First-principles data

Ti4Ta2Ge3C4 in P-6m2; r²SCAN; bulk modulus 191 GPa